Calculations on gaseous HfCl3 (name: hafnium trichloride) with binary-encounter-Bethe (BEB) theory on G0W0 levels//ωB97X-D3(BJ) (remark: not checked against measurements) yield a total electron-impact ionization cross section at 10 eV of 0.251 Å², a total electron-impact ionization cross section at 12 eV of 0.488 Å², a total electron-impact ionization cross section at 15 eV of 2.43 Å², a total electron-impact ionization cross section at 20 eV of 6.16 Å², a total electron-impact ionization cross section at 30 eV of 10.7 Å² and a total electron-impact ionization cross section at 50 eV of 14.0 Å².
Calculations on the aqueous cleavage of the Mo-O bond of MoO2(OH)-OMoO2OH (a cluster model of MoO3) by Cl⁻ (3 further explicit waters, etchant at 1 mol/L, a path on which the metal first binds the new group) with ωB97M-V/SMD//B3LYP-D4 (remark: this method missed its lab check; includes the metal's uptake of water; the metal may hold too few waters; forms with a further bridge, which can be much lower, were left out) yield a Gibbs energy of the reactant complex relative to the separated reactants (25 °C) of -18.1 kJ/mol, a Gibbs energy of the first transition state relative to the separated reactants (Mo-Cl forms, 25 °C) of -1.2 kJ/mol, a Gibbs energy of the intermediate relative to the separated reactants (with the bond whole and a new group other than water on the metal, 25 °C) of -18.2 kJ/mol and a Gibbs energy of the product complex relative to the separated reactants (25 °C) of 2.4 kJ/mol.
Calculations on an ordered monolayer of the alkyne C12H5F17 (R-C≡CH → RCC* + ½ H2, R = 1H,1H,2H,2H-perfluorodecyl) on bare (111)-oriented nickel surface (molecular coverage 2.75 nm⁻², 1 per periodic cell) with r²SCAN+rVV10 on rev-vdW-DF2 geometries (remark: not checked against measurements) yield a reaction energy per molecule (from the uncoated surface and the gas, negative if favourable) of -2.79 eV and a work function of the uncoated surface of 5.01 eV.
With optB88-vdW on rev-vdW-DF2 geometries, we obtain for an ordered monolayer of the amine C10H6F17N (R-NH2 → RNH2*, R = 1H,1H,2H,2H-perfluorodecyl) on bare Ru(0001) (2.27 molecules per nm², 1 per cell) (remark: not checked against measurements) a reaction energy per molecule (from the uncoated surface and the gas, negative if favourable) of -2.35 eV.
Calculations on Al on Zn's site next to Li on Zn's site in InGaZnO4 (P2/m) (Ga and Zn ordered in rows, charge +1, spin 1/2, about C1 symmetry, nucleus: Al with 5 O at 1.80 to 2.09 Å, part of the defect, 4.14 Å from the atom with the most spin) with r²SCAN on HSE06 geometries (remark: the isotropic part lacks core polarization) yield an isotropic ²⁷Al hyperfine coupling a of -0.76 MHz and an axial ²⁷Al hyperfine coupling b (A∥ = a + 2b) of 0.23 MHz.
Calculations on the gas-phase dissociative electron attachment e⁻ + CrO2(NEtMe)2 → CrO(NEtMe)2 + O⁻ with r²SCAN-D4//ωB97X-D3(BJ) (remark: not checked against measurements; the double hybrid and the other functionals disagree) yield a thermochemical threshold energy at 0 K of 4.22 eV.
Calculations on a C atom (bonded to 3 H and C, and to Ti of the surface) of intact adsorbed SiH3(NiPr2) on bare C54-TiSi2(001) (coverage 0.64 per nm²) with RPBE ΔSCF on r²SCAN+rVV10 geometries (remark: not checked against measurements; the thin slab distorts; the surface is metastable, as it has a lower form; a bond of the surface opens) yield a core-level C 1s binding-energy shift (relative to C bonded to 3 H and C in gaseous SiH3(NiPr2), after adding the adsorbate-free surface's work function) of -1.56 eV.
Calculations on an F atom (bonded to Si, and to Hf of the surface; F-Si 1.68 Å, F-surface Hf 2.32 Å) of intact adsorbed SiF4 on bare monoclinic HfO2(-111) (coverage 0.76 per nm²) with PBEsol ΔSCF on r²SCAN+rVV10 geometries (remark: not checked against measurements; at best metastable, as a reacted form is lower) yield a core-level F 1s binding-energy shift (relative to F bonded to Si in gaseous SiF4) of -2.56 eV.
With optB88-vdW//rev-vdW-DF2, we obtain for Si₃H₈* → SiH₃SiH₂SiH₂* + H* on Co/Si-terminated CoSi(100) with 2.6 acac per nm² (1.56 nm² cell, acac: acetylacetonate) (remark: the same calculation in rev-vdW-DF2 missed its lab check on clean surfaces' barriers) a reverse activation barrier from the separately adsorbed products of 0.32 eV and an energy of the transition state relative to the gas-phase reactant of -0.84 eV.
Calculations on gaseous CoCp(CO)(OH2) (name: aqua(carbonyl)(cyclopentadienyl)cobalt) with binary-encounter-Bethe (BEB) theory on Hartree-Fock orbitals with an ωB97M-V threshold (remark: not checked against measurements; its ionization threshold is unsure; a ground state's spin is unsure) yield a total electron-impact ionization cross section at 8 eV of 0.339 Å², a total electron-impact ionization cross section at 10 eV of 1.13 Å², a total electron-impact ionization cross section at 12 eV of 2.08 Å², a total electron-impact ionization cross section at 15 eV of 3.41 Å², a total electron-impact ionization cross section at 20 eV of 6.61 Å² and a total electron-impact ionization cross section at 30 eV of 12.0 Å².
Calculations on the band of the O-H stretch of OH bonded to two Al (the higher in wavenumber of 2 such; 3 modes per cell) at the reacting site before the step Ru(dmbd)(CO)3 → Ru(dmbd)(CO)2* + CO (dmbd = 2,3-dimethylbutadiene) on hydroxylated α-Al₂O₃(0001) with a bridging OH density of 15.3 nm⁻² (simulation cell of 1.4 nm²) with GGA-PBEsol (remark: not checked against measurements; rough, from few k-points) yield an infrared intensity (per cell, summed over both in-plane directions) of 14 km/mol.
With LAK on r²SCAN geometries, we obtain for a Zn atom (bonded to 4 O; 3.61 Å from the defect) at an O vacancy with one H 3.7 Å away (charge -1; as H on metal; the missing O was bonded to 1 In and 2 Zn; the metals nearest to the vacant site are Zn at 1.7 Å, In at 1.8 Å, Zn at 1.8 Å, Zn at 3.0 Å and In at 3.4 Å) in a-InZnO (In:Zn = 2:1) (remark: such values missed their lab check; a learned potential made the glass; it may ionize in a larger cell; metals trap two of the electrons, and in HSE06 such forms are almost never as stable as charge +1) a quadrupole coupling C_Q of ⁶⁷Zn of 14.1 MHz.
Calculations on the elementary step MoOCl₄* → MoCl₄* + O* on Cl-covered Mo(321) with 7.2 preadsorbed Cl atoms per nm² (A = 1.11 nm²) with optB88-vdW//rev-vdW-DF2 (remark: the same calculation in rev-vdW-DF2 missed its lab check on clean surfaces' barriers; the layer rearranges into a higher form than its reference, and a lower one may exist; the clean surface's value is doubtful; further bonds break past the saddle) yield an energy of the transition state less that on the clean surface, both relative to the gas of 4.02 eV.
With r²SCAN+rVV10, we obtain for the TiN/Al₀.₆₇Sc₀.₃₃N/TiN stack in short circuit ((0001)-oriented wurtzite film, Ti-terminated (111) electrodes) (8 cation planes thick, ordered alloy with zigzag chains of the rarer cation, rock-salt TiN strained to fit the film, abrupt single-domain model, polarized from bottom to top, with one added N atom in the top electrode, one per 55 Å², neutral cell, planes counted from the interface that the polarization points away from) (remark: not checked against measurements; the electrode is strained by up to 5.6%) a defect-induced band shift relative to the Fermi level in cation plane 1 of 0.03 eV, a defect-induced band shift relative to the Fermi level in cation plane 2 of 0.04 eV, a defect-induced band shift relative to the Fermi level in cation plane 3 of 0.04 eV, a defect-induced band shift relative to the Fermi level in cation plane 4 of 0.04 eV, a defect-induced band shift relative to the Fermi level in cation plane 5 of 0.04 eV and a defect-induced band shift relative to the Fermi level in cation plane 6 of 0.04 eV.
Calculations on a single Co adatom on Al(111) with Mg in a quarter of its top layer with r²SCAN+rVV10 (remark: this method missed its lab check on metal adatoms; the adatom is metastable, as it's lower once it enters or rearranges the surface; functionals disagree on its spin; the added element's arrangement is assumed) yield an adsorption energy from the free atom (negative if bound) of -3.484 eV.
With PBE0-D3(BJ)//ωB97X-D3(BJ), we obtain for gaseous Y(NMe2)3 (name: tris(dimethylamido)yttrium) (remark: not checked against measurements) a vertical ionization energy of 6.82 eV, an adiabatic ionization energy of 6.66 eV, a vertical electron affinity of 0.23 eV, an adiabatic electron affinity of 0.52 eV and an anion vertical detachment energy of 0.69 eV.
Calculations on the reaction HI(g) → I(surface) + 1/2 H2(g) on clean W(110) surface after uptake of 4.7 I atoms/nm² (cell area 0.85 nm²) with r²SCAN+rVV10 (remark: this method missed its lab check) yield a mean reaction energy (from zero up to this coverage) of -2.67 eV.
With RPBE, we obtain for InAs (F-43m) (in compression along [100], other stresses relaxed) a true compressive stress (at 0.8% compressive strain) of 0.35 GPa, a true compressive stress (at 2% compressive strain) of 0.86 GPa, a true compressive stress (at 4% compressive strain) of 1.62 GPa, a true compressive stress (at 6% compressive strain) of 2.32 GPa, a true compressive stress (at 8% compressive strain) of 2.94 GPa and a true compressive stress (at 10% compressive strain) of 3.47 GPa.
Calculations on the open step edge parallel to [112̄] between (111) terraces of Pt (platinum) (No. 225) (no reconstruction, monolayer-high, from the (354) vicinal surface with 11.1 Å wide terraces) with LDA on rescaled PBEsol geometries (remark: such dipoles came out smaller than the few measured ones) yield a step dipole moment per period (positive if it lowers the work function) of 0.253 D.
With r²SCAN+rVV10//rev-vdW-DF2, we obtain for Si₃H₈* → SiH₃SiHSiH₃* + H* on Ni/Si-terminated NiSi(111) with 1.9 EtCp/nm² preadsorbed (A = 1.54 nm²) (remark: not checked against measurements) a reaction energy (each species adsorbed separately) of -1.33 eV.
With RPBE//r²SCAN+rVV10, we obtain for the reaction Zn* + 2 Cl* + HI(g) → Zn vacancy + ZnClI(g) + HCl(g) at a top Zn atom (originally bonded to 4 Cl) on delta-ZnCl₂ (100) (cell area 1.82 nm²) (remark: r2SCAN+rVV10 missed its lab check on which materials etch) an overall reaction energy per atom removed of 0.91 eV.
Calculations on polar orthorhombic (Pca21) HfO2 with uncompensated vacancies on 3.12% of the O sites ((001) film at +2% biaxial strain, Hf32O62 cell, uniform polarization reversal with oxygen crossing the cation planes, through Pbcm) with LDA (remark: the same calculation in r2SCAN+rVV10 missed its lab check; real films switch at far lower fields) yield an intrinsic coercive field from the path's steepest slope (forward) of 14.1 MV/cm and an intrinsic coercive field from the path's steepest slope (backward) of 14.0 MV/cm.
With LAK ΔSCF on r²SCAN geometries, we obtain for an O atom (neighbours Ga at 1.88 Å (which has 4 O), Ga at 1.89 Å (4 O), Ga at 1.91 Å (4 O)) in amorphous Ga-Zn oxide (Ga:Zn = 5:1) (defect-free, quenched sample 5) (remark: not checked against measurements; a learned potential made the glass) a core-level O 1s binding-energy shift (relative to its element's mean in the defect-free film) of 0.67 eV.
Calculations on a Si atom (bonded to 4 Cl, and to O of the surface) of intact adsorbed SiCl4 on ZrO₂(1̄11) (monoclinic, clean surface) (adsorption density 0.75 nm⁻²) with PBEsol ΔSCF on r²SCAN+rVV10 geometries (remark: its lab check passed, but had no case like this; at best metastable, as a reacted form is lower) yield a core-level Si 2p3/2 binding energy (from the vacuum level of the adsorbate-free surface, calibrated to one measured line) of 107.91 eV.
Calculations on the gas-phase Nb(CH₃O)₅ + NH₂ abstraction product complex before separation into Nb(CH₃O)₄(HCHO) and NH₃ (spin multiplicity 2) with PW6B95-D3(BJ)//ωB97X-D3(BJ) (remark: not checked against measurements) yield an enthalpy at 298 K relative to the separated reactants of -122.3 kJ/mol.
With r²SCAN+rVV10, we obtain for the etch step (*Ge)(*GeH)2Ge(OH) + H2O(g) + NH3(g) → (*Ge)(*GeH)Ge(OH)2 + *GeH2 + NH3(g) (H2O breaking the Ge-Ge chain bond, with NH3 as the proton's relay) on Ge(110), with one H on each top Ge atom (1.36 nm² cell) (remark: its k-points omit Γ, so the gap may be too wide) a lowest unoccupied level of the slab (after the step, with any gaseous product gone, relative to vacuum) of -3.06 eV.
With r²SCAN+rVV10, we obtain for a ferroelectric Pca2_1 HfO₂(001) film sandwiched between Cu(111) electrodes under short-circuit conditions (thickness 8 cation planes, fcc-Cu strained in plane to the ferroelectric, atomically sharp interfaces, monodomain, polarization with respect to the cubic fluorite phase) (remark: the same calculation in HSE06 missed its lab check; the electrode is strained by up to 5.3%) a hole barrier (interface that the polarization points toward) of 1.99 eV.
With r²SCAN, we obtain for a regular Si-O bond near the interface of monoclinic HfO₂(001) on amorphous SiO₂ (0.6 Å into the amorphous SiO2 from interface 1, total charge 0, reaction: Si-O + NH3 → Si-NH2 + H-O) (remark: one path at one site in one model; the bonds that change differ from those named; not checked against measurements) a reaction energy (final less initial state) of 0.33 eV.
Calculations on Ti on Si's site near the interface of pseudomorphic Si0.75Ge0.25 on Si(001) (2.1 Å inside the Si₀.₇₅Ge₀.₂₅ layer from interface no. 1, 4-fold Si coordination) with HISS (remark: one site in one model) yield a transition level above valence band of Si0.75Ge0.25 (0/-1) of 0.65 eV.
With r²SCAN-D4//ωB97X-D3(BJ), we obtain for an intermediate of the gas-phase ligand exchange Ni(acac)2 + AlH(CH3)2 → NiH(acac) + Al(acac)(CH3)2 (triplet, with both the old and the new bonds; acac: acetylacetonate) (remark: not checked against measurements; a ground state's spin is unsure) an enthalpy at 298 K relative to the separated reactants of -160.2 kJ/mol.
Calculations on H-covered GaAs(110) at a coverage of 5.9 H atoms/nm², starting from the clean surface (cell area 1.35 nm²) with r²SCAN+rVV10 yield a mean Bader charge before the modification (surface As bonded to 1 H of the added atoms) of -0.63 e, a mean Bader charge after the modification (surface As bonded to 1 H of the added atoms) of -0.32 e, a mean length of the intact back bonds to Ga before the modification (surface As bonded to 1 H of the added atoms) of 2.435 Å and a mean length of the intact back bonds to Ga after the modification (surface As bonded to 1 H of the added atoms) of 2.457 Å.
Calculations on an O atom (neighbours Ga at 1.92 Å (which has 3 O), In at 2.15 Å (5 O), In at 2.23 Å (6 O), In at 2.39 Å (6 O); 3.2 Å from the defect) at an O vacancy (charge 0; the missing O was bonded to 1 In, 1 Ga and 1 Zn; nearest metals Ga at 1.5 Å, In at 1.9 Å, Zn at 2.5 Å, Ga at 3.4 Å and Zn at 3.5 Å) in amorphous multicomponent oxide with In, Ga and Zn cations in a mole ratio of 2:1:1 (1 eV line broadening, absolute energy scale set by the measured peak of ZnO) with LAK with a full core hole on r²SCAN geometries (remark: such values missed their lab check; a learned potential made the glass) yield an onset of the O K-edge absorption (where the cross-section reaches 0.25 Mb) of 531.45 eV, a centroid of the O K-edge absorption (over 528 to 548 eV) of 538.44 eV, a peak energy of the O K-edge absorption (1st of 3 peaks) of 533.7 eV, a peak energy of the O K-edge absorption (2nd of 3 peaks) of 537.9 eV and a peak energy of the O K-edge absorption (3rd of 3 peaks) of 545.9 eV.